Simulation summary

Q: What does DFT-PBEsol give for hcp Y?
A: The density of states within about 0.2 eV of the Fermi level is 1.943 states/eV per atom.

Q: What does DFT-PBEsol give for a V_Al[0] center (site 1 of 2) in ordered In₀.₄Al₀.₆P (Cm, No. 8) (30-atom simulation cell)?
A: The mean outward shift of the defect site's first shell of neighbours is -0.187 Å and the largest shift of a host atom is 0.305 Å.

Task: estimate the DFT-PBE result for the (100) surface of TiMo3CN (Imm2) (4.3 Å film).
Answer: mean distance to the nearest neighbour 2.102 Å, distance between the film's outermost nuclei 2.690 Å and shortest distance between two atoms 2.065 Å

Q: What does DFT-PBEsol give for a neutral Zr vacancy in ZrTiH2 (Pmmm) (32-atom cell)?
A: The density of states within about 0.4 eV of the Fermi level is 0.617 states/eV per atom.

Task: estimate the DFT (LDA) result for rock-salt RbF (Fm3̄m, No. 225).
Answer: electron effective mass 0.44 electron masses

Q: What does MS2 give for the silver aluminum gallium telluride Ag₂AlGaTe₄ (I4̄, No. 82) (remark: doubtful: it includes the strain energy of another functional's geometry)?
A: The energy of mixing from AgAlTe2 and AgGaTe2 in the I-42d structure is 0.966 meV/atom.

Q: What does BLYP+D3(BJ) give for a two-dimensional structure of Ga4 S2 Se1 Te1 (remark: doubtful)?
A: The ionization energy is 5.44 eV.

Task: estimate the MACE-MPA-0 (machine-learned potential) result for the barium titanium ruthenium oxide Ba₂TiRuO₆ (P4/mmm, No. 123).
Answer: shear modulus (Hill average) 79.52 GPa, Young's modulus (Hill average) 205.1 GPa, elastic constant C11 249.5 GPa, elastic constant C12 121.4 GPa, elastic constant C13 120.0 GPa and elastic constant C33 241.8 GPa

Q: What does DFT-r2SCAN give for a V_S[0] center (next to 3 Cd and 1 Zn) in cadmium zinc sulfide CdZn₂S₃ (P3m1, No. 156) (24-atom supercell, elemental reference states)?
A: The formation energy is 2.35 eV.

Task: estimate the DFT-PBEsol result for an As_Te center (site 2 of 2) in cesium rubidium indium telluride CsRbIn₂Te₄ (C2, No. 5) (substitution level 1/16).
Answer: substitution energy 1.65 eV

Task: estimate the DFT-PBEsol result for a Nb_Ti center in O6 Si2 Ti1 (C222, No. 21) (substitution level 1/4).
Answer: calculated widest gap near the Fermi level 3.541 eV and calculated gap between filled and empty levels 0.656 eV

Q: What does PBE0 give for the (010) surface plane of Ge1 Si1 Sn1 (Cm, No. 8) (H-terminated 6.3 Å slab)?
A: The ionization energy is 5.49 eV.